According to PET-MAD-S 1.6+D3(BJ) (machine-learned potential), HgZn4S3Se2 (Imm2, no. 44) has a bulk modulus K of 68 GPa. At the PET-OMat-S (machine-learned potential) level, V3B3C (Cmcm, no. 63) shows a bulk modulus K of 267 GPa.